Computed values

When Co2ZrSi2 in I4/mmm, tetragonal is calculated with DFT (PBE), the ρ0 × λ (∥ c) is 8.476 10⁻¹⁶ Ω m².
We ran DFT (PBEsol) on hexagonal rhenium diboride in P6_3/mmc, hexagonal and found that its ρ0 × λ (∥ c) is 6.221 10⁻¹⁶ Ω m².
When PtCu2Al3 in P4/mmm, tetragonal is calculated with DFT (PBEsol), the ρ0 × λ (∥ c) is 20.20 10⁻¹⁶ Ω m².
We ran PBE+D3(BJ) on TaSe2 (tantalum diselenide) in P6_3/mmc, hexagonal and found that its ρ0 × λ (∥ c) is 35.85 10⁻¹⁶ Ω m².
We ran DFT (PBE) on ThCr2Si2-type BaPd2As2 (with the lattice vectors of CaPd2As2) and found that its ρ0 × λ (∥ c) is 11.19 10⁻¹⁶ Ω m².
When CaPd2As2 in I4/mmm, tetragonal is calculated with DFT (PBE), the ρ0 × λ (∥ c) is 10.53 10⁻¹⁶ Ω m².
When Ni2In3 in P-3m1, trigonal (external pressure of 3 GPa) is calculated with DFT (PBEsol), the ρ0 × λ (∥ c) is 18.26 10⁻¹⁶ Ω m².
When CuRu3Al2 in P-3m1, trigonal (with the lattice vectors of NbRu3Al2) is calculated with DFT (PBE), the ρ0 × λ (∥ c) is 9.631 10⁻¹⁶ Ω m².
We ran DFT (PBEsol) on HfZr2CN2 in P-3m1, trigonal (with the lattice vectors of HfNb2CN2) and found that its ρ0 × λ (∥ c) is 9.521 10⁻¹⁶ Ω m².
We ran DFT (PBE) on LuNi2P2C in I4/mmm, tetragonal and found that its ρ0 × λ (∥ c) is 12.80 10⁻¹⁶ Ω m².
When SrCo2Ge2 in I4/mmm is calculated with DFT (PBEsol), the ρ0 × λ (∥ c) is 16.26 10⁻¹⁶ Ω m².
When Pd2Pb3 in P-3m1 is calculated with DFT (PBEsol), the ρ0 × λ (∥ c) is 11.66 10⁻¹⁶ Ω m².
We ran DFT (PBEsol) on HfTi2CN2 in P3m1 and found that its ρ0 × λ (∥ c) is 10.64 10⁻¹⁶ Ω m².
We ran DFT (PBEsol) on TaZr2C2N in P3m1, trigonal and found that its ρ0 × λ (∥ c) is 13.28 10⁻¹⁶ Ω m².
When AgMg in R-3m, rhombohedral is calculated with DFT (PBEsol), the ρ0 × λ (∥ c) is 8.900 10⁻¹⁶ Ω m², the GH is 21.56 GPa, the VRH Young's modulus is 58.63 GPa, the c11 is 113.1 GPa, the c12 is 50.16 GPa and the c13 is 39.96 GPa.
We ran DFT (PBEsol) on CaSi2 in I41/amd (on the lattice of LaSi2) and found that its ρ0 × λ (∥ c) is 31.30 10⁻¹⁶ Ω m².
When Ta2CrCN2 in P-6m2 (on the lattice of Ta2WCN2) is calculated with DFT (PBEsol) (remark: doubtful), the ρ0 × λ (∥ c) is 69.61 10⁻¹⁶ Ω m².
We ran DFT (PBE) on W2NbCN2 in P3m1 and found that its ρ0 × λ (∥ c) is 16.09 10⁻¹⁶ Ω m².
When Ta2B in P-3m1 is calculated with DFT (PBEsol), the ρ0 × λ (∥ c) is 11.77 10⁻¹⁶ Ω m².
We ran DFT (PBE) on PtNiAl3 in P3m1, trigonal and found that its ρ0 × λ (∥ c) is 23.70 10⁻¹⁶ Ω m².
We ran DFT (PBEsol) on NbTiN2 in R3m, rhombohedral (with the lattice vectors of HfTiN2) and found that its ρ0 × λ (∥ c) is 11.07 10⁻¹⁶ Ω m².
We ran PBE+D3(BJ) on ZrTaSe4 in P-3m1, trigonal and found that its ρ0 × λ (∥ c) is 423.6 10⁻¹⁶ Ω m².
When ScIrSi3 in I4mm, tetragonal (with the lattice vectors of LaIrSi3) is calculated with DFT (PBEsol), the ρ0 × λ (∥ c) is 19.72 10⁻¹⁶ Ω m².
We ran DFT (PBEsol) on Au2PdSn in P-6m2, hexagonal and found that its ρ0 × λ (∥ c) is 10.45 10⁻¹⁶ Ω m².
When WTaGe2Si2 in P4mm, tetragonal is calculated with DFT (PBE), the ρ0 × λ (∥ c) is 58.22 10⁻¹⁶ Ω m².
We ran DFT (PBE) on ZrRuN2 in P-6m2, hexagonal (with the lattice vectors of ZrTiN2) and found that its ρ0 × λ (∥ c) is 39.58 10⁻¹⁶ Ω m².
When AgCuAl3 in R3m is calculated with DFT (PBE), the ρ0 × λ (∥ c) is 10.01 10⁻¹⁶ Ω m².
We ran DFT (PBEsol) on YZn5 in P6/mmm, hexagonal and found that its ρ0 × λ (∥ c) is 12.59 10⁻¹⁶ Ω m².
When TaWS3Se in P3m1 is calculated with PBE+D3(BJ), the ρ0 × λ (∥ c) is 137.5 10⁻¹⁶ Ω m².
We ran DFT (PBEsol) on TiNb2CN2 in P-3m1 and found that its ρ0 × λ (∥ c) is 6.619 10⁻¹⁶ Ω m².
We ran DFT (PBEsol) on VTaTiC3 in P3m1, trigonal and found that its ρ0 × λ (∥ c) is 12.84 10⁻¹⁶ Ω m².
When L11 CuPt in R-3m, rhombohedral is calculated with DFT (PBEsol), the ρ0 × λ (∥ c) is 15.09 10⁻¹⁶ Ω m².